| compound | space group | experimental value | theory | remark | result |
|---|---|---|---|---|---|
| GeV$_{4}$S$_{8}$ | No. 119 | GeV4S8 (F-43m): ordered moment 0.5 μB (for V, neutron diffraction) | r2SCAN | - | largest spin moment within a sphere 1.38 μB; best other order less best altermagnet -9.6 meV per magnetic atom |
| FrEuO$_{2}$ | No. 194 | - | HSE06 | - | calculated least direct gap 3.30 eV |
| FeCoSb6 | C2/m | - | r2SCAN | - | states at Fermi level with spin-orbit coupling 0.06 per eV per atom |
| BaFeF5 | P21/c | - | r²SCAN+U shifted to the HSE06 gap | - | refractive index at 589 nm (along b) 1.54; refractive index at 589 nm (nearly perpendicular to the bc plane) 1.55; refractive index at 589 nm (at 9° from c) 1.57 |
| CaAcPH$_{2}$ | No. 63 | - | r2SCAN | - | calculated least direct gap 1.13 eV; calculated band gap with spin-orbit coupling 0.99 eV |
| Ni$_{8}$Ge | No. 139 | - | r2SCAN | metallic, and in good metals electrons carry most of the heat | electronic thermal conductivity by Wiedemann Franz at 300 K (PBEsol) 150 W/(m K); bulk over shear modulus 2.34; longitudinal sound speed 5.97 km/s; transverse sound speed 3.12 km/s; mean sound speed 3.49 km/s; Debye temperature 470 K; minimum lattice thermal conductivity 1.4 W/(m K) |
| Fe$_{2}$Ir | No. 12 | - | r2SCAN | - | states at Fermi level with spin-orbit coupling 0.55 per eV per atom; cohesive energy with spin-orbit coupling 5.31 eV/atom |
| Ni2Au | Fd-3m | - | r2SCAN | - | reflectance (450 nm) 52 %; reflectance (550 nm) 60 %; reflectance (633 nm) 63 %; reflectance (650 nm) 63 % |
| MnH2CPO6 | C2/m, No. 12 | - | r²SCAN+U | - | quadrupole coupling size (H) 0.204 MHz; highest NQR line (H) 0.158 MHz; field gradient Vzz (C) 3.73 ×10²¹ V/m²; field gradient's asymmetry (C) 0.33; field gradient Vzz (P) -2.58 ×10²¹ V/m²; field gradient's asymmetry (P) 0.49 |
| Ti$_{4}$MnAl$_{3}$ | No. 123 | - | r2SCAN | - | reflectance (450 nm) 53 %; reflectance (550 nm) 53 %; reflectance (633 nm) 52 %; reflectance (650 nm) 53 % |
| C$_{12}$H$_{6}$N$_{2}$S$_{3}$ | No. 2 | - | HSE06 | - | calculated band gap 2.7 eV |
| Na$_{2}$Tl$_{2}$Se$_{3}$ | No. 12 | - | HSE06 | - | calculated band gap 0.8 eV |